crystal & symmetry & case & method & result & expt. \\
\hline
CdZnSn2O6 & R3 & - & DFT (r2SCAN) & unit-cell edge length a 5.412 Å; c 14.47 Å; ρ$_{calc}$ 6.940 g cm⁻³; average distance from each atom to its closest neighbor 2.065 Å; shortest Sn–neighbor distance in the first coordination shell 2.037 Å; d$_{max}$ from Sn to its first coordination shell 2.135 Å & - \\
NiSi2 & Fm-3m & - & DFT-PBEsol & unit-cell edge length a 5.390 Å; ρ$_{calc}$ 4.871 g cm⁻³; average distance from each atom to its closest neighbor 2.334 Å; closest interatomic contact involving nickel 2.334 Å & a = 5.395 Å (fluorite), density 4.83 g/cm³ (cubic, 298 K) \\
cubic BaBi$_{3}$ & Pm$\bar{3}$m & - & DFT-PBEsol & unit-cell edge length a 5.058 Å; ρ$_{calc}$ 9.807 g cm⁻³; average distance from each atom to its closest neighbor 3.577 Å & - \\
defect chalcopyrite ZnIn$_{2}$Se$_{4}$ & - & +0.75% (001) biaxial strain & DFT (r2SCAN) & unit-cell edge length a 5.791 Å; c 11.55 Å; ρ$_{calc}$ 5.239 g cm⁻³; average distance from each atom to its closest neighbor 2.515 Å; shortest Zn–neighbor distance in the first coordination shell 2.477 Å; d$_{max}$ from Zn to its first coordination shell 2.477 Å & unstrained ZnIn2Se4 (defect chalcopyrite, I-4): a = 5.711, c = 11.42 Å (298 K), density 5.44 g/cm³ \\